First-principles data

HISS run on an In dangling bond (backed by two P and one O) with added Cl near the interface of HfO2 on In-terminated InP(001), 1.0 Å into the InP from interface 2, the lower cation-terminated (001) face of InP against HfO2 (remark: one site in one model; a lower structure may be missing; the passivant also bonds to other atoms; the same calculation in HSE06 missed its lab check) finished: (+2/0) charge transition level above the VBM of InP = 0.64 eV
r2SCAN+rVV10 run on surface-fluorinated monoclinic HfO2(001) bearing 7.6 bridging fluorine atoms per square nanometer, C atom (bonded to H and 2 C; one of 3 alike) of intact adsorbed pyridine, coverage 0.95 × 10¹⁴ cm⁻² (remark: one of several forms of this termination; the surface is metastable, as it has a lower form) finished: internuclear distance of the carbon-hydrogen bond = 1.08 angstrom, shortest C–C bond length = 1.38 angstrom, length of the longest carbon–carbon bond = 1.39 angstrom, perpendicular height above the outermost heavy atom of the adsorbate-free substrate = 2.9 angstrom